Computed values

Q: What does r²SCAN give for P2TeO7 in P-1?
A: The Vzz(Te) is -32.8 ×10²¹ V/m² and the asymmetry parameter of the electric field gradient at Te is 0.08.

Task: estimate the r²SCAN result for Ca2Ni2Si in Immm.
Answer: formation energy per atom -0.42 eV per atom

Q: What does HSE give for SrUF6 in Fm-3m?
A: The calculated min. direct gap is 3.62 eV.

Q: What does r²SCAN+U+rVV10 give for cesium silver copper chloride (CsAgCuCl4) in P2_1/m?
A: The Vzz(Cu) is 19.8 ×10²¹ V/m², the asymmetry parameter of the electric field gradient at Cu is 0.47, the size of the Cu NMR quadrupolar coupling CQ is 106 MHz and the max. NQR freq. (Cu) is 54.6 MHz.

Q: What does r²SCAN give for intermetallic Zr3Fe8Ga in P3m1?
A: The C11 is 244 GPa, the C12 is 88.5 GPa, the C13 is 77.9 GPa, the C33 is 258 GPa, the C44 is 54.7 GPa and the C14 is 4.0 GPa.

Q: What does r²SCAN give for intermetallic NiPtAu in I4mm?
A: The density of states at the Fermi level with spin-orbit coupling is 0.84 per eV per atom.

Task: estimate the r²SCAN result for yttrium rhodium iridium boride (Y2Rh2Ir3B4) in Fmmm.
Answer: unscreened Drude plasma frequency ħω_p 3.11 eV, lowest unscreened intraband plasma energy over electric-field directions 2.69 eV, ħω of the lowest plasmon 15.61 eV, αs (opaque sample) 49 %, luminous transmittance of a 10 nm thick film 22 % and hyperbolic window width 0.00 eV

Task: estimate the r²SCAN result for copper gallium phosphide (Cu4GaP10) in R3m.
Answer: worst-axis resistivity scaling figure of merit ρ0 × λ 41.5 ×10⁻¹⁶ Ω m²

Q: What does r²SCAN give for Ta4AlC2S in P-6m2?
A: The Ta 5d PDOS at EF (states/eV/Ta atom) is 0.39, the Al 3p PDOS at EF (states/eV/Al atom) is 0.092, the C 2p PDOS at EF (states/eV/C atom) is 0.059 and the S 3p PDOS at EF (states/eV/S atom) is 0.082.

Q: What does r²SCAN+rVV10 give for InSbS3 in Pnma?
A: The mean net atomic charge of In from Bader analysis is 1.43 e, the mean net atomic charge of Sb from Bader analysis is 1.28 e and the mean net atomic charge of S from Bader analysis is -0.90 e.

Q: What does r²SCAN give for Sc2RuGaC in P4/mmm?
A: The Sc 3d orbital occupancy per atom is 1.8, the mean energy of the filled scandium 3d states measured from the Fermi level is -2.60 eV, the Ru 4d orbital occupancy per atom is 7.0, the mean energy of the filled ruthenium 4d states measured from the Fermi level is -2.87 eV, the Ga 4s orbital occupancy per atom is 1.3 and the mean energy of the filled gallium 4s states measured from the Fermi level is -6.78 eV.

Task: estimate the r²SCAN result for intermetallic Ca2Rh3Ga5 in Ibam.
Answer: Rh 4d orbital occupancy per atom 8.5, mean energy of the filled rhodium 4d states measured from the Fermi level -2.42 eV, Ga 4s orbital occupancy per atom 1.2, mean energy of the filled gallium 4s states measured from the Fermi level -6.37 eV, Ga 4p orbital occupancy per atom 2.2 and mean energy of the filled gallium 4p states measured from the Fermi level -2.92 eV